trigonal intermetallic Li3CeBi2 (space group P-3m1) by PET-OMat-S (machine-learned potential) -> softest optical mode frequency at q = 0 (negative if unstable) 61.53 cm-1
Mn2N (space group P63/mmc), +1.2% biaxial strain in the (0001) plane by r2SCAN meta-GGA -> electronic density of states near the Fermi level (within about 0.2 eV) 0.797 states/eV per atom, E_strained − E_unstrained 4.790 meV/atom, mean biaxial stress (tension positive) 7.454 GPa
tetragonal K2TeBr4I2 (space group I4/m), +3% (001) biaxial strain by r2SCAN meta-GGA -> volume per atom 38.7 A^3/atom
orthorhombic zirconium orthogermanate (space group Cmmm) by DFT (PBEsol) -> bulk modulus B 218 GPa [expt.: ZrGeO4 (I41/a): bulk modulus 238 GPa]
Ti3GaC2 (space group P63/mmc) by HSE06 hybrid DFT (remark: without LO-TO splitting) -> highest-frequency Γ mode without LO–TO splitting 692 cm-1
trigonal Al6P4AsSb (space group P3m1) by DFT (PBEsol) -> formation energy per atom -0.43 eV per atom
trigonal intermetallic TaTi2Co9 (space group P-3m1) by EAM (force field) -> volume per atom 12.6 A^3/atom
orthorhombic LaGeN2F (space group Cmcm), -2.4% [100] uniaxial strain by PET-OMat-S (machine-learned potential) -> E_strained − E_unstrained 3.510 meV/atom, stress along the uniaxial loading direction (positive for tension) -2.863 GPa
tetragonal intermetallic Ta3Li2 (space group I4/mmm) by DFT (PBEsol) -> volume per atom 17.2 A^3/atom
monoclinic LiCuGa2Se2S2 (space group C2), +2.4% (010) biaxial strain by r2SCAN meta-GGA -> theoretical lowest direct bandgap 1.599 eV
tetragonal intermetallic MnAgZnIn (space group P4mm), -0.75% [110] uniaxial strain by PET-OMat-S (machine-learned potential) (remark: doubtful: it relaxed to a cell whose proportions differ from the given one's by over 8%) -> volume per atom 16.9 A^3/atom
tetragonal intermetallic HfIn2Zn (space group I-4m2) by PET-OMat-S (machine-learned potential) -> C44 40.13 GPa, Poisson's ratio from the Hill-averaged bulk and shear moduli 0.344, polycrystalline longitudinal sound velocity 3.502 km/s, transverse sound velocity vt of the polycrystalline aggregate 1.707 km/s, ΘD (elastic) 207.5 K